DFT results

Within DFT (PBEsol), Fe2CoNi2 (R-3m) is found to have a density of states within about 0.2 eV of the Fermi level of 1.289 states/eV per atom, a spin polarisation near the Fermi level of -41.07 % and a largest spin moment on one atom of 2.349 μB.
the Hg2U(11-20) surface (No. 191) (film thickness 12.7 Å) was studied in hybrid DFT (HSE06), where its density of states within about 0.2 eV of the Fermi level equals 0.470 states/eV per atom, its spin polarisation near the Fermi level equals -14.29 % and its largest spin moment on one atom equals 2.729 μB.
Within HISS, the Al4CuPdCa2(010) surface (No. 38) (film thickness 4.2 Å) (remark: doubtful) is found to have a density of states within about 0.2 eV of the Fermi level of 0.417 states/eV per atom.
the alpha-MoB2(11-20) surface (film thickness 7.5 Å) was studied in DFT (r2SCAN), where its density of states within about 0.2 eV of the Fermi level equals 0.639 states/eV per atom.
Within hybrid DFT (HSE06), the Hf4GeC2P(11-20) surface (No. 187) (film thickness 6.6 Å) is found to have a density of states within about 0.2 eV of the Fermi level of 0.425 states/eV per atom.
A (100) film of LaZnAs2 (about 8 Å thick (on the ordered crystal's own axes), with Mg for the outermost Zn) was studied in DFT (PBEsol), where its density of states within about 0.2 eV of the Fermi level equals 0.501 states/eV per atom.
A (110) film of GdPtSi (about 7 Å thick, with Ni for the outermost Pt) was studied in DFT (r2SCAN), where its density of states within about 0.2 eV of the Fermi level equals 0.612 states/eV per atom, its spin polarisation near the Fermi level equals 11.45 % and its largest spin moment on one atom equals 6.869 μB.
CuAu3 (No. 194) was studied in hybrid DFT (HSE06), where its density of states within about 0.2 eV of the Fermi level equals 0.234 states/eV per atom.